Computed values

* ThPdIn (space group P-62m), element: Pd: r2SCAN, with a core hole mean E<sub>B</sub>(Pd 3d5/2) with the core hole included 336.92 eV, span of 3d5/2 XPS binding energies over all palladium sites 0.22 eV
* Sc<sub>3</sub>Pd<sub>2</sub>Bi<sub>3</sub> (space group P3m1, No. 156), element: Pd: r2SCAN, with a core hole mean E<sub>B</sub>(Pd 3d5/2) with the core hole included 337.28 eV, span of 3d5/2 XPS binding energies over all palladium sites 0.01 eV
* LaPdAl3 (space group I4mm), element: Pd: r2SCAN, with a core hole mean E<sub>B</sub>(Pd 3d5/2) with the core hole included 336.86 eV, span of 3d5/2 XPS binding energies over all palladium sites 0.00 eV
* Cs<sub>2</sub>Pd<sub>5</sub>Se<sub>6</sub> (space group R-3m, No. 166), element: Pd: r2SCAN, with a core hole mean E<sub>B</sub>(Pd 3d5/2) with the core hole included 336.02 eV, span of 3d5/2 XPS binding energies over all palladium sites 1.63 eV